Relaxed structures from a DFT study of these cases:
- a Ga vacancy with added H near the interface of amorphous SiO2 on β-Ga2O3(-201)
- a Ga vacancy near the interface of amorphous SiO2 on β-Ga2O3(-201)

They can include metastable forms and reference structures, such as a clean host or a free molecule. Learned potentials proposed many of the starting structures, and made any amorphous part.

A periodic cell (Ga59HO156Si33), relaxed in r2SCAN:
249
Lattice="10.5862 0 0 0.3246 10.5813 0 0 0 27.0751" pbc="T T T"
Ga 4.123 6.852 0.314
Ga 8.021 0.601 0.388
Ga 10.295 2.895 0.648
Ga 1.789 4.773 0.693
O 9.812 1.112 0.844
O 3.544 5.175 0.848
O 5.852 7.183 0.908
O 8.077 9.401 0.907
O 1.461 3.035 1.117
O 8.992 6.536 1.058
O 2.095 0.334 1.226
Ga 6.404 8.848 1.337
O 10.786 8.887 1.272
O 6.971 1.648 1.429
O 3.062 8.011 1.395
O 4.15 2.387 1.488
O 6.325 4.482 1.469
O 5.163 10.122 1.53
O 9.105 3.863 1.589
O 0.868 5.986 1.697
Ga 4.589 4.101 2.228
Ga 0.187 0.081 2.283
Ga 7.474 3.245 2.321
Ga 6.618 6.114 2.333
Ga 9.066 8.465 2.281
Ga 5.348 1.217 2.359
Ga 2.503 2.1 2.411
Ga 1.51 7.552 2.445
Ga 3.557 9.613 2.429
Ga 9.729 5.467 2.545
O 7.235 8 2.986
O 0.822 1.532 3.312
O 1.742 9.32 3.337
O 9.559 10.06 3.267
O 3.015 3.684 3.403
O 5.117 5.685 3.401
O 10.079 7.291 3.421
O 3.522 0.75 3.466
O 5.81 2.879 3.47
O 7.986 5.316 3.454
O 6.399 0.097 3.647
O 8.564 2.283 3.666
O 0.172 4.387 3.743
O 4.575 8.54 3.685
O 2.362 6.539 3.799
Ga 8.068 0.607 4.176
Ga 10.263 2.688 4.202
Ga 1.886 4.822 4.248
Ga 4.085 6.877 4.287
Ga 6.232 9.042 4.276
Ga 1.581 9.426 5.237
Ga 3.45 0.933 5.315
Ga 5.622 3.085 5.281
Ga 7.801 5.234 5.296
Ga 9.974 7.329 5.293
O 5.133 1.406 5.884
O 7.312 3.562 5.872
O 9.492 5.656 5.891
O 1.071 7.771 5.856
O 3.258 9.834 5.858
O 0.084 0.056 5.987
O 6.612 6.418 6.046
O 8.753 8.522 5.977
O 7.922 0.724 6.051
O 2.298 2.151 6.07
O 10.13 2.819 6.07
O 4.468 4.265 6.091
O 1.732 4.922 6.11
O 3.892 7.032 6.133
O 6.041 9.16 6.097
Ga 9.426 10.052 7.026
Ga 6.133 0.368 7.14
Ga 0.736 1.567 7.07
Ga 8.336 2.46 7.07
Ga 2.933 3.671 7.132
Ga 10.55 4.549 7.098
Ga 5.077 5.795 7.129
Ga 2.121 6.668 7.109
Ga 7.231 7.941 7.108
Ga 4.271 8.798 7.151
O 9.534 1.225 8.082
O 1.152 3.313 8.141
O 8.985 3.956 8.148
O 0.564 6.086 8.1
O 5.492 7.547 8.149
O 2.712 8.205 8.121
O 7.655 9.682 8.075
O 4.895 10.353 8.126
O 6.814 1.888 8.173
O 3.328 5.42 8.17
O 10.455 8.977 8.217
O 1.741 0.494 8.297
O 6.113 4.724 8.339
O 8.286 6.847 8.295
O 3.964 2.609 8.377
Ga 7.806 5.167 8.827
Ga 9.992 7.301 8.819
Ga 1.547 9.407 8.858
Ga 3.41 0.946 8.955
Ga 5.635 3.059 8.996
Ga 9.373 1.334 9.928
Ga 1.016 3.412 10.014
Ga 3.219 5.515 10.043
Ga 5.383 7.667 10.041
Ga 7.454 9.779 9.954
O 9.167 10.244 10.414
O 7.095 8.075 10.48
O 0.456 1.755 10.551
O 2.701 3.838 10.606
O 4.906 5.979 10.619
O 10.03 7.39 10.618
O 7.661 5.17 10.733
O 4.175 8.874 10.677
O 1.38 9.461 10.689
O 5.992 0.375 10.779
O 3.171 1.096 10.775
O 5.647 3.246 10.841
O 10.389 4.542 10.834
O 2.065 6.7 10.828
H 7.886 6.086 11.013
O 8.345 2.294 11.239
Ga 10.23 9.094 11.549
Ga 0.391 6.157 11.727
Ga 2.674 8.299 11.759
Ga 1.47 0.665 11.867
Ga 5.799 4.891 11.943
Ga 4.672 10.426 11.87
Ga 6.433 1.849 11.975
Ga 3.54 2.786 12.033
Ga 8.884 4.08 11.954
O 8.698 8.569 12.493
O 10.388 0.116 12.614
O 2.951 9.972 12.669
O 4.751 1.544 12.76
O 9.122 5.764 12.807
O 0.761 7.865 12.794
Ga 9.129 1.336 12.936
O 1.932 2.259 12.919
O 4.196 4.386 12.874
O 1.408 5.099 13.005
O 6.545 6.311 12.978
O 3.677 7.243 13.038
O 6.915 3.596 13.148
O 5.672 9.306 13.056
O 7.455 0.723 13.297
O 9.704 3.014 13.348
Ga 7.449 9.489 13.407
Ga 3.063 5.647 13.591
Ga 0.844 3.485 13.752
Ga 5.393 7.612 13.776
Si 8.138 6.528 13.974
Si 0.404 7.877 14.396
O 7.295 7.95 14.523
O 9.54 7.254 14.728
Si 6.936 3.876 14.803
O 0.758 9.355 14.932
O 7.758 5.258 15.015
O 1.447 6.834 15.069
O 4.775 7.254 15.448
O 7.59 2.559 15.513
O 5.442 3.999 15.488
O 0.712 4.113 15.467
O 9.206 0.422 15.592
O 3.067 5.196 15.626
Si 1.404 5.468 15.943
Si 0.425 10.441 16.074
O 1.104 1.137 16.268
Si 8.053 1.285 16.38
O 3.166 2.825 16.399
Si 4.116 4.13 16.382
Si 4.805 8.064 16.799
O 3.864 9.41 16.843
O 6.811 0.375 16.899
O 6.333 8.504 17.178
Si 2.052 2.03 17.27
O 0.869 5.889 17.381
O 0.452 9.572 17.427
O 8.865 1.737 17.695
O 4.407 4.612 17.908
O 4.188 7.186 18.035
Si 6.705 9.827 18.016
O 2.971 1.1 18.198
O 8.044 4.154 18.176
O 1.224 2.965 18.314
Si 3.763 10.158 18.291
O 9.087 6.447 18.719
Si 4.812 5.924 18.809
O 6.415 6.132 18.795
Si 10.706 6.276 18.763
O 5.314 10.179 18.834
Si 8.398 2.736 18.856
Si 0.954 9.222 18.924
O 7.948 9.558 19.033
Si 7.844 5.478 19.092
O 2.538 9.481 19.137
O 0.723 7.667 19.27
O 7.033 2.194 19.557
Si 0.565 3.458 19.724
O 0.483 5.072 19.764
O 10.519 10.106 19.835
O 9.658 2.842 19.859
O 4.264 5.884 20.332
Si 8.974 9.81 20.271
O 7.839 4.989 20.635
O 8.098 0.47 21.124
Si 6.924 1.56 21.056
O 1.358 3.061 21.053
O 5.482 0.869 21.296
O 9.073 8.564 21.308
O 3.302 10.279 21.719
Si 4.359 5.588 21.939
Si 7.266 4.36 22.018
O 3.519 2.306 22.125
O 7.303 2.743 22.083
Si 4.114 0.825 22.156
O 5.7 4.719 22.18
Si 2.309 3.338 22.324
O 2.995 4.801 22.345
O 0.869 8.789 22.529
Si 9.807 8.663 22.759
Si 2.149 9.777 22.811
O 4.495 6.878 22.917
O 8.246 4.929 23.161
O 1.171 0.585 23.286
O 9.272 10.014 23.499
O 9.305 7.354 23.573
O 4.502 0.549 23.702
O 1.466 3.09 23.714
O 3.046 9.194 24.02
Si 8.258 6.224 24.129
O 6.721 6.643 24.264
Si 0.926 1.716 24.391
Si 5.212 7.194 24.37
O 5.527 8.781 24.599
Si 4.39 9.9 24.634
O 9.935 1.603 24.758
Si 9.001 0.245 24.896
O 8.723 5.794 25.601
O 4.279 6.711 25.584
O 7.686 0.725 25.671
O 1.69 1.413 25.805
O 9.935 9.695 25.909
O 4.094 10.447 26.131
O 0.241 7.225 26.304
O 1.813 9.366 26.337
Si 2.272 0.158 26.67
O 0.143 4.634 26.713
Si 0.38 8.774 26.694
Si 9.796 6.035 26.761

A periodic cell (Ga59HO156Si33, charge +1, net moment 1 μB), relaxed in r2SCAN:
249
Lattice="10.5862 0 0 0.3246 10.5813 0 0 0 27.0751" pbc="T T T"
Ga 4.124 6.849 0.296
Ga 8.02 0.595 0.376
Ga 10.305 2.893 0.611
Ga 1.786 4.781 0.695
O 9.806 1.117 0.849
O 3.551 5.168 0.867
O 5.849 7.176 0.907
O 8.072 9.402 0.915
O 1.481 3.029 1.106
O 8.983 6.53 1.055
O 2.107 0.362 1.223
Ga 6.401 8.839 1.326
O 10.782 8.891 1.268
O 6.945 1.637 1.419
O 3.062 8.008 1.379
O 4.182 2.401 1.546
O 6.309 4.483 1.487
O 5.167 10.127 1.529
O 9.108 3.857 1.558
O 0.862 5.995 1.681
Ga 0.163 0.068 2.276
Ga 7.482 3.239 2.273
Ga 4.582 4.226 2.292
Ga 6.653 6.128 2.33
Ga 9.067 8.453 2.274
Ga 5.412 1.131 2.444
Ga 1.506 7.553 2.441
Ga 3.551 9.602 2.408
Ga 2.406 2.085 2.46
Ga 9.728 5.466 2.539
O 7.239 7.985 2.98
O 0.778 1.522 3.325
O 1.751 9.329 3.323
O 9.557 10.046 3.27
O 3.533 0.792 3.44
O 5.708 2.846 3.441
O 3.012 3.68 3.363
O 7.989 5.297 3.446
O 5.138 5.716 3.422
O 10.083 7.287 3.413
O 8.525 2.276 3.637
O 6.425 0.054 3.673
O 0.188 4.366 3.698
O 4.583 8.55 3.673
O 2.382 6.518 3.764
Ga 8.092 0.591 4.201
Ga 10.215 2.704 4.203
Ga 1.879 4.823 4.255
Ga 4.078 6.901 4.306
Ga 6.251 8.993 4.303
Ga 1.562 9.431 5.234
Ga 3.429 0.933 5.32
Ga 5.582 3.079 5.29
Ga 7.779 5.239 5.302
Ga 9.96 7.333 5.293
O 7.281 3.548 5.821
O 9.484 5.648 5.85
O 1.069 7.766 5.827
O 3.248 9.832 5.836
O 5.119 1.39 5.864
O 0.057 0.062 5.965
O 2.267 2.16 6.033
O 6.583 6.428 6.02
O 8.726 8.518 5.966
O 7.904 0.732 6.051
O 10.093 2.833 6.056
O 4.433 4.271 6.067
O 1.715 4.927 6.096
O 3.873 7.036 6.137
O 6.025 9.15 6.107
Ga 9.403 10.055 7.025
Ga 6.113 0.362 7.139
Ga 0.701 1.581 7.052
Ga 8.295 2.486 7.082
Ga 2.9 3.677 7.127
Ga 10.498 4.566 7.107
Ga 5.068 5.789 7.141
Ga 2.101 6.67 7.114
Ga 7.22 7.915 7.135
Ga 4.262 8.789 7.152
O 9.512 1.241 8.056
O 1.127 3.324 8.112
O 8.935 3.981 8.134
O 0.539 6.097 8.079
O 5.476 7.543 8.148
O 2.7 8.211 8.119
O 7.644 9.687 8.057
O 4.875 10.348 8.13
O 6.779 1.888 8.169
O 3.315 5.416 8.163
O 10.443 8.964 8.187
O 1.712 0.5 8.272
O 6.094 4.712 8.331
O 8.261 6.802 8.301
O 3.933 2.591 8.35
Ga 9.953 7.294 8.824
Ga 1.52 9.411 8.833
Ga 3.377 0.939 8.947
Ga 5.598 3.06 9.008
Ga 7.768 5.156 8.987
Ga 9.34 1.358 9.897
Ga 7.463 9.817 9.927
Ga 1 3.462 9.984
Ga 3.237 5.498 10.041
Ga 5.418 7.672 10.037
O 9.202 10.243 10.348
O 0.427 1.802 10.504
O 7.072 8.155 10.508
O 2.693 3.826 10.583
O 4.905 6.01 10.633
O 10.054 7.447 10.607
O 1.437 9.488 10.687
O 6.024 0.389 10.807
O 3.148 1.028 10.783
O 10.365 4.594 10.766
O 7.528 4.897 10.779
O 2.054 6.678 10.787
O 4.214 8.876 10.766
O 5.467 3.169 10.855
O 8.318 2.237 11.24
Ga 10.253 9.128 11.514
Ga 0.349 6.178 11.708
Ga 2.658 8.231 11.673
H 8.035 8.21 11.689
Ga 1.434 0.771 11.797
Ga 8.847 4.138 11.87
Ga 5.911 4.917 11.87
Ga 4.791 10.43 11.858
Ga 6.428 1.879 12.015
Ga 3.625 2.803 11.997
O 8.62 8.643 12.406
O 10.394 0.14 12.578
O 2.942 9.991 12.633
O 4.752 1.507 12.795
O 4.249 4.428 12.834
O 9.145 5.78 12.814
O 0.732 7.9 12.784
Ga 9.125 1.375 12.88
O 1.956 2.289 12.877
O 1.4 5.117 12.964
O 6.574 6.389 13.051
O 3.585 7.267 13.057
O 6.877 3.573 13.159
O 5.697 9.317 13.184
O 7.483 0.737 13.347
O 9.702 3.056 13.263
Ga 7.472 9.536 13.53
Ga 3.062 5.606 13.554
Ga 0.834 3.505 13.706
Ga 5.286 7.603 13.701
Si 8.141 6.45 13.977
Si 0.408 7.904 14.389
O 7.541 7.974 14.654
Si 6.918 3.84 14.81
O 9.524 7.273 14.756
O 0.768 9.382 14.911
O 7.768 5.21 15.021
O 1.405 6.836 15.064
O 0.712 4.117 15.427
O 4.899 7.267 15.426
O 7.59 2.541 15.523
O 5.432 3.988 15.495
O 9.188 0.384 15.609
O 3.069 5.217 15.601
Si 1.399 5.463 15.93
Si 0.418 10.44 16.085
O 1.09 1.138 16.263
Si 8.053 1.273 16.396
O 3.138 2.839 16.376
Si 4.1 4.132 16.376
Si 4.856 8.062 16.791
O 3.901 9.399 16.821
O 6.803 0.376 16.912
O 6.371 8.499 17.202
Si 2.048 2.027 17.261
O 0.877 5.864 17.377
O 0.467 9.544 17.416
O 8.883 1.721 17.701
O 4.382 4.603 17.906
O 4.208 7.169 17.995
Si 6.716 9.83 18.037
O 2.984 1.09 18.162
O 8.08 4.142 18.173
O 1.226 2.954 18.312
Si 3.775 10.149 18.271
O 9.099 6.443 18.712
Si 4.818 5.914 18.795
O 6.422 6.101 18.766
Si 10.717 6.262 18.76
O 5.316 10.171 18.84
Si 8.422 2.725 18.861
Si 0.968 9.206 18.919
O 7.96 9.569 19.047
Si 7.857 5.468 19.081
O 2.552 9.473 19.118
O 0.742 7.652 19.265
O 7.051 2.19 19.554
Si 0.58 3.447 19.727
O 0.49 5.061 19.766
O 10.537 10.096 19.829
O 9.676 2.825 19.872
O 4.277 5.9 20.323
Si 8.991 9.815 20.279
O 7.845 4.989 20.627
O 1.396 3.046 21.042
O 8.113 0.474 21.134
Si 6.935 1.562 21.054
O 5.487 0.88 21.283
O 9.086 8.566 21.313
O 3.304 10.291 21.728
Si 4.367 5.599 21.93
Si 7.27 4.364 22.009
O 7.303 2.748 22.083
Si 4.132 0.823 22.162
O 3.534 2.304 22.187
O 5.707 4.733 22.177
Si 2.322 3.343 22.326
O 3.005 4.807 22.336
O 0.875 8.794 22.543
Si 9.813 8.663 22.763
Si 2.152 9.786 22.817
O 4.498 6.887 22.919
O 8.25 4.934 23.154
O 1.168 0.589 23.304
O 9.274 10.015 23.504
O 9.307 7.359 23.586
O 4.557 0.511 23.693
O 1.453 3.107 23.707
O 3.049 9.205 24.031
Si 8.259 6.224 24.124
O 6.722 6.643 24.273
Si 0.911 1.736 24.382
Si 5.207 7.176 24.379
Si 4.396 9.899 24.645
O 5.505 8.755 24.685
O 9.921 1.619 24.759
Si 8.993 0.256 24.888
O 8.725 5.781 25.597
O 4.269 6.649 25.579
O 7.676 0.734 25.669
O 1.66 1.441 25.815
O 9.924 9.713 25.92
O 4.081 10.495 26.127
O 0.234 7.231 26.304
O 1.806 9.38 26.343
Si 2.254 0.179 26.657
O 0.156 4.633 26.708
Si 0.371 8.782 26.686
Si 9.794 6.034 26.752

A periodic cell (Ga59HO156Si33, net moment 2 μB), relaxed in r2SCAN:
249
Lattice="10.5862 0 0 0.3246 10.5813 0 0 0 27.0751" pbc="T T T"
Ga 4.116 6.853 0.312
Ga 8.012 0.601 0.385
Ga 10.282 2.898 0.648
Ga 1.778 4.773 0.691
O 9.803 1.114 0.841
O 3.535 5.174 0.837
O 5.843 7.182 0.909
O 8.067 9.4 0.901
O 1.451 3.033 1.108
O 8.983 6.541 1.057
O 2.087 0.331 1.224
Ga 6.396 8.846 1.34
O 10.779 8.889 1.27
O 6.96 1.647 1.423
O 3.054 8.01 1.393
O 4.137 2.383 1.479
O 6.312 4.481 1.465
O 5.153 10.117 1.53
O 9.09 3.869 1.581
O 0.856 5.989 1.688
Ga 4.576 4.095 2.22
Ga 0.176 0.082 2.282
Ga 7.461 3.246 2.316
Ga 6.604 6.11 2.336
Ga 9.057 8.464 2.277
Ga 5.334 1.217 2.351
Ga 2.494 2.1 2.405
Ga 1.502 7.55 2.443
Ga 3.549 9.609 2.431
Ga 9.715 5.47 2.545
O 7.226 8 2.985
O 0.81 1.534 3.307
O 1.733 9.32 3.335
O 9.545 10.061 3.262
O 3.002 3.685 3.397
O 5.102 5.681 3.399
O 10.072 7.293 3.418
O 3.508 0.746 3.465
O 5.798 2.874 3.465
O 7.974 5.317 3.455
O 6.383 0.095 3.645
O 8.552 2.285 3.655
O 0.163 4.388 3.731
O 4.564 8.537 3.691
O 2.352 6.539 3.797
Ga 8.052 0.611 4.166
Ga 10.25 2.693 4.194
Ga 1.875 4.822 4.246
Ga 4.075 6.872 4.291
Ga 6.224 9.038 4.279
Ga 1.572 9.423 5.231
Ga 3.435 0.929 5.308
Ga 5.605 3.082 5.272
Ga 7.787 5.234 5.302
Ga 9.968 7.326 5.289
O 5.113 1.405 5.886
O 7.292 3.559 5.866
O 9.482 5.655 5.878
O 1.062 7.773 5.858
O 3.244 9.835 5.87
O 0.072 0.054 5.975
O 7.902 0.727 6.041
O 6.592 6.418 6.037
O 8.741 8.508 5.981
O 2.28 2.148 6.058
O 10.111 2.829 6.061
O 4.454 4.258 6.089
O 1.721 4.925 6.105
O 3.88 7.027 6.137
O 6.032 9.154 6.101
Ga 0.713 1.575 7.047
Ga 9.411 10.051 7.005
Ga 6.122 0.361 7.122
Ga 8.31 2.482 7.074
Ga 2.914 3.67 7.117
Ga 10.514 4.56 7.103
Ga 5.078 5.781 7.133
Ga 2.11 6.663 7.108
Ga 7.228 7.913 7.12
Ga 4.268 8.784 7.143
O 9.518 1.234 8.051
O 1.137 3.321 8.121
O 0.551 6.09 8.096
O 5.482 7.544 8.149
O 2.712 8.199 8.135
O 7.648 9.685 8.054
O 4.89 10.338 8.143
O 6.797 1.877 8.186
O 8.956 3.968 8.158
O 3.323 5.413 8.168
O 10.437 8.974 8.206
O 1.71 0.503 8.295
O 8.258 6.808 8.319
O 3.934 2.595 8.374
O 6.095 4.718 8.356
Ga 9.958 7.292 8.813
Ga 1.527 9.405 8.824
Ga 3.387 0.932 8.938
Ga 5.61 3.054 8.999
Ga 7.78 5.15 8.98
Ga 9.336 1.365 9.88
Ga 7.46 9.825 9.911
Ga 1.002 3.462 9.978
Ga 3.241 5.498 10.032
Ga 5.423 7.674 10.027
O 9.191 10.259 10.367
O 0.416 1.81 10.519
O 7.067 8.172 10.524
O 2.688 3.835 10.6
O 4.901 6.021 10.647
O 10.061 7.448 10.604
O 1.44 9.487 10.687
O 6.027 0.389 10.817
O 3.151 1.03 10.784
O 10.374 4.594 10.78
O 7.534 4.904 10.783
O 2.065 6.674 10.804
O 4.222 8.875 10.774
O 5.471 3.171 10.856
O 8.316 2.244 11.236
Ga 10.252 9.129 11.503
Ga 0.356 6.183 11.701
Ga 2.662 8.237 11.67
H 8.029 8.218 11.679
Ga 1.436 0.767 11.789
Ga 8.852 4.143 11.868
Ga 5.915 4.916 11.858
Ga 4.791 10.432 11.857
Ga 6.429 1.881 12.013
Ga 3.628 2.799 11.986
O 8.624 8.635 12.405
O 10.399 0.135 12.583
O 2.945 9.993 12.635
O 4.754 1.509 12.799
O 4.257 4.423 12.837
O 9.145 5.78 12.824
O 0.73 7.899 12.787
Ga 9.129 1.375 12.851
O 1.959 2.285 12.88
O 1.395 5.123 12.977
O 6.574 6.389 13.055
O 3.582 7.275 13.07
O 6.877 3.573 13.164
O 5.697 9.323 13.196
O 7.492 0.74 13.349
O 9.7 3.054 13.266
Ga 3.066 5.604 13.531
Ga 7.476 9.538 13.515
Ga 0.834 3.501 13.698
Ga 5.287 7.605 13.698
Si 8.137 6.452 13.978
Si 0.404 7.904 14.389
O 7.54 7.979 14.653
Si 6.916 3.842 14.809
O 9.52 7.275 14.765
O 0.766 9.382 14.913
O 7.762 5.214 15.028
O 1.399 6.842 15.076
O 0.713 4.112 15.425
O 4.91 7.267 15.429
O 7.585 2.545 15.531
O 5.429 3.984 15.499
O 9.183 0.381 15.622
O 3.068 5.218 15.602
Si 1.399 5.46 15.923
Si 0.414 10.438 16.085
O 1.087 1.135 16.273
Si 8.047 1.273 16.397
O 3.132 2.842 16.388
Si 4.096 4.135 16.375
Si 4.863 8.063 16.791
O 3.91 9.402 16.821
O 6.795 0.378 16.916
O 6.375 8.498 17.214
Si 2.043 2.026 17.268
O 0.877 5.852 17.377
O 0.464 9.537 17.415
O 8.868 1.721 17.709
O 4.384 4.606 17.905
O 4.209 7.173 17.995
Si 6.716 9.832 18.044
O 2.983 1.088 18.165
O 8.056 4.139 18.176
O 1.219 2.945 18.324
Si 3.777 10.148 18.272
O 9.094 6.436 18.703
Si 4.813 5.917 18.798
O 6.418 6.107 18.784
Si 10.713 6.257 18.754
O 5.316 10.173 18.847
Si 8.402 2.724 18.866
Si 0.969 9.2 18.916
Si 7.852 5.466 19.086
O 2.553 9.464 19.111
O 7.963 9.578 19.051
O 0.738 7.646 19.259
O 7.035 2.187 19.566
Si 0.565 3.446 19.734
O 0.481 5.059 19.764
O 10.544 10.095 19.826
O 9.659 2.829 19.871
O 4.263 5.9 20.319
Si 8.999 9.82 20.282
O 7.855 4.987 20.631
O 8.134 0.488 21.131
Si 6.939 1.557 21.069
O 1.363 3.051 21.058
O 5.508 0.848 21.314
O 9.088 8.57 21.311
O 3.315 10.274 21.716
Si 4.364 5.596 21.928
Si 7.274 4.366 22.015
O 3.539 2.305 22.101
O 7.305 2.749 22.089
Si 4.126 0.819 22.157
O 5.708 4.731 22.159
Si 2.326 3.332 22.32
O 3.005 4.798 22.33
O 0.878 8.787 22.529
Si 9.817 8.665 22.766
Si 2.158 9.777 22.809
O 4.494 6.882 22.909
O 8.252 4.934 23.158
O 1.179 0.588 23.275
O 9.283 10.017 23.501
O 9.309 7.355 23.575
O 4.492 0.561 23.71
O 1.492 3.085 23.713
O 3.05 9.195 24.021
Si 8.259 6.229 24.129
O 6.72 6.645 24.25
Si 0.94 1.713 24.388
Si 5.213 7.201 24.363
O 5.534 8.788 24.582
Si 4.393 9.902 24.637
O 9.948 1.606 24.752
Si 9.01 0.252 24.896
O 8.714 5.8 25.603
O 4.281 6.723 25.579
O 7.692 0.735 25.665
O 1.703 1.404 25.798
O 9.937 9.701 25.91
O 4.098 10.434 26.138
O 0.233 7.228 26.301
O 1.813 9.361 26.334
Si 2.275 0.151 26.672
O 10.719 4.636 26.709
Si 0.378 8.775 26.695
Si 9.79 6.038 26.763
